When a substrate-free Hf<sub>0.5</sub>Zr<sub>0.5</sub>O<sub>2</sub> film with a thickness of 12 cation layers, cut parallel to the (101) plane of the polar Pca21 crystal (3 H<sub>2</sub>O adsorbed per side and 1 H⁺ moved to the negative side from the positive side for every 37 Å², alternately stacked Hf and Zr planes, polar direction parallel to c) is calculated with r2SCAN on r2SCAN+rVV10 geometries (remark: not checked against measurements; the bare film is only metastable), the ΔE<sub>ads</sub> per cell for H<sub>2</sub>O on the clean film (negative for exothermic adsorption) is -10.117 eV.

We ran HSE06 on r2SCAN+rVV10 geometries on a free-standing ZrO<sub>2</sub> slab (parent phase: tetragonal P42/nmc, orientation: (112), cation layers: 8) (indexing cell: 3.6 × 3.6 × 5.2 Å, surface substitution: 3 O by 2 N, substitutions per face: 1 per 37 Å² cell) (remark: not checked against measurements; the bare film is only metastable; it may have no barrier to the lower form; only metastable) and found that its ΔE per 3 O → 2 N substitution (vs. bare film, NH<sub>3</sub> in, H<sub>2</sub>O out, negative if favorable) is 3.964 eV and its Δ(E<sub>vac</sub> − E<sub>VBM</sub>) relative to the bare film (bulk VBM, mean of the two faces) is -1.16 eV.

We ran r2SCAN+rVV10 on a substrate-free HfO<sub>2</sub> film with a thickness of 12 cation layers, cut parallel to the (101) plane of the polar Pca21 crystal (polar along c, 1×2 lateral cell, O²⁻ excess on the positive face and equal deficit on the negative face, each 1 per 73 Å²) (remark: not checked against measurements; the bare film is only metastable) and found that its energy change relative to the bare film per pair of surface charges added (negative = favorable) is -3.147 eV and its Δ(E<sub>vac</sub> − E<sub>VBM</sub>) relative to the bare film (bulk VBM, mean of the two faces) is 0.10 eV.